Computed values

amorphous In-Ga-Zn-O (In:Ga:Zn = 2:3:1), Ga atom (neighbours O at 1.83, 1.86 and 1.89 Å; H at 1.62 Å; nearest metal Ga at 2.81 Å; 1.62 Å from the defect) at an O vacancy with one H 3.4 Å away (charge -1; as H on metal; the missing O was bonded to 2 In, 1 Ga and 1 Zn; the metals nearest to the vacant site are In at 1.5 Å, In at 1.8 Å, In at 2.6 Å, In at 2.8 Å and Ga at 3.4 Å) by DFT-r2SCAN (remark: such values missed their lab check; a learned potential made the glass; metals trap two of the electrons, and in HSE06 such forms are almost never as stable as charge +1) => gallium-71 quadrupolar coupling C_Q 15.2 MHz, quadrupolar asymmetry parameter η_Q 0.76
the reaction Rh(C2H4)2(acac)* → Rh(CH3C(O)CHC(CH2)O)(C2H4)2* + H* on Rh(211) precovered with 11.2 H per nm², 1.78 nm² cell, acac: acetylacetonate by harmonic transition-state theory on optB88-vdW//rev-vdW-DF2 (remark: the same calculation in rev-vdW-DF2 missed its lab check on clean surfaces' barriers; may be too fast, as any rise to the separated fragments isn't counted) => log10 k_fwd (s⁻¹) at 200 °C 8.8, log10 k_fwd (s⁻¹) at 300 °C 9.4, log10 k_fwd (s⁻¹) at 400 °C 9.9
clean (10-10) surface of AlN, C atom (in C12H10Co2O6; bonded to H, 2 C and 2 Co) of reacted dicobalt hexacarbonyl tert-butylacetylene (rearranged), at a coverage of 0.59/nm² by HSE06 ΔSCF on r2SCAN+rVV10 geometries (remark: not checked against measurements; other products may be lower; less sure, as electrons probably drifted into a level that the hole pulls down) => core-level C 1s binding-energy shift (relative to C bonded to H, C and 2 Co in gaseous CCTBA) 0.26 eV
cleavage of the Si–O bond by HF in water for the Si(OH)3-OSi(OH)3 cluster model of SiO2, 1 M etchant, 2 more waters treated explicitly, associative channel by PBE0-D3(BJ)/SMD//B3LYP-D4 (remark: this method missed its lab check) => ΔG‡(25 °C, largest rise from reactants or any earlier minimum) 57.2 kJ/mol, log10 k (Eyring, per bond, k in s⁻¹, 25 °C, 1 M etchant) 2.8